bare Cu(111) substrate, ordered monolayer of the thiol C18H38S (R-SH → RS* + ½ H2, R = octadecyl)
functional: r2SCAN+rVV10 on rev-vdW-DF2 geometries
remark: this kind of calculation missed its lab check; without the metal adatoms that real thiolates bind
most favourable monolayer density in terms of energy per molecule (of 3.64, 4.55 and 5.21): 3.64 molecules/nm²

bare monoclinic WO3(001), ordered monolayer of the alcohol C4H10O (R-OH → RO* + H*, R = butyl, H* on a surface anion)
functional: r2SCAN+rVV10 on rev-vdW-DF2 geometries
remark: this kind of calculation missed its lab check; at one density or more, protons moved, so the layer isn't quite the equation's product
grafting density σ with the lower energy per molecule (tested at 1.84 and 3.69): 3.69 molecules/nm²

α-cristobalite SiO2(101) with 4.9 single silanols per nm², ordered monolayer of the silanetriol C11H26O3Si (O-H* + R-Si(OH)3 → O-Si(OH)2R* + H2O, R = undecyl)
functional: BEEF-vdW on rev-vdW-DF2 geometries
remark: this kind of calculation missed its lab check; the silanes aren't cross-linked
grafting density σ with the lower energy per molecule (tested at 2.45 and 4.9): 2.45 molecules/nm²

bare (001) surface of the monoclinic polymorph of HfO2, ordered monolayer of the thiol C2H6S (R-SH → RS* + H*, R = ethyl, H* on a surface anion)
functional: r2SCAN+rVV10 on rev-vdW-DF2 geometries
remark: this kind of calculation missed its lab check
grafting density σ with the lower energy per molecule (tested at 2.53 and 3.79): 2.53 molecules/nm²